| crystal | space group | theory | remark | result |
|---|---|---|---|---|
| TiZrSr2O6 | C2/m | r²SCAN | - | formation energy from the elements -3.56 eV atom⁻¹ |
| Hf2ZrS2Se4 | C2/m | rMS-RPBEl | doubtful: it includes the strain energy of another functional's geometry | formation energy from the elements -1.37 eV atom⁻¹ |
| Zn2SnMg2O5 | R3m | MACE-MPA-0 (machine-learned potential) | - | formation energy from the elements -1.91 eV atom⁻¹ |
| Al2Ag3Zn3 | P-62m | r²SCAN | - | atomic volume 16.1 Å3/atom |